DFT results

Crystal; Space group; System; Method; Calculated band gap [eV]; observed
ordered CuSe0.25Te0.75; P4mm; -; PBE+D3(BJ); 0.00; -
ordered Si0.5Ge0.5; Imm2; -; HSE; 1.13; Si0.5Ge0.5 (alloy, amorphous): optical gap = 1.43 eV (film, hydrogenated a-Si,Ge:H, about 50 at.% Ge, magnetron sputtered, Tauc plot)
RuNiGe2; P21; -; AM05; 0.00; -
β′-TaRu; -; +1.2% uniaxial strain along [100]; WC; 0.00; -
NbCl2Br2; Cm; -; PBE+D3(BJ); 0.86; -
Mg2CdZn3Se6; P3m1; -; PBE0@PBE; 2.79; -
AgCuO4; Amm2; -; LDA; 0.00; -
Pb3Si5C4; P3m1; -; GGA-PBEsol; 0.00; -